Ga3Al4P7 (No. 160) (R3m order with 29% unlike pairs) was studied in revPBE+D3(BJ) (remark: doubtful: it includes the strain energy of another functional's geometry), where its energy relative to the R3m order with 43% unlike pairs equals -0.578 meV/atom.